Computed values

When the aqueous cleavage of the Si-Si bond of SiF-Si at a corner of a ten-atom cage cut from silicon and capped with H, as on a (111) face (a cluster model of silicon) by water (3 further explicit waters, in pure water, an alternative to the lowest path found, associative path) is calculated with PBE0-D3(BJ)/SMD//B3LYP-D4 (remark: this method missed its lab check; rough, as a constrained structure stands in for a saddle), the free energy of activation ΔG_act (25 °C, max. rise from reactants or any prior minimum) is 114.6 kJ/mol. When the wet-etch step in which aqueous F⁻ breaks the Ge-Si bond of the SiGe cluster model GeH(OH)2-SiH3 (3 further explicit waters, etchant at 1 mol/L, associative path) is calculated with PBE0-D3(BJ)/SMD//B3LYP-D4 (remark: this method missed its lab check; ωB97M-V's barriers for Ge and SiGe are far above those from measured etch rates), the free energy of activation ΔG_act (25 °C, max. rise from reactants or any prior minimum) is 128.9 kJ/mol and the log10 of the pseudo-first-order Eyring rate constant per bond in s⁻¹ at 25 °C and 1 mol/L etchant is -9.8. When HCl-mediated Ga–O bond scission in the Ga2O3 model cluster Ga(OH)2(H2O)-OGa(OH)2(H2O) in water (3 further explicit waters, etchant at 1 mol/L, its parts already together, a path on which the metal first binds the new group) is calculated with ωB97M-V/SMD//B3LYP-D4 (remark: this method missed its lab check; the metal has fewer neighbors than in many solids, so may react far more easily than its film; the metal may hold too few waters; ωB97M-V's barriers on metals are below measured ones; forms with a further bridge, which can be much lower, were left out), the free energy of activation ΔG_act (25 °C, max. rise from reactants or any prior minimum) is 26.3 kJ/mol and the per-bond log10 TST rate (rate in s⁻¹) for 1 M preassociated etchant at T = 25 °C is 8.2. We ran ωB97M-V/SMD//B3LYP-D4 on the rupture of the Si–O bond in the Si(OH)2-O moiety of the Si(OH)2O(SiH2O) ring (a cluster mimicking strained SiO2) by H3PO4 in aqueous medium (3 further explicit waters, etchant at 1 mol/L, an alternative to the lowest path found, associative path) (remark: this method missed its lab check) and found that its free energy of activation ΔG_act (25 °C, max. rise from reactants or any prior minimum) is 37.2 kJ/mol.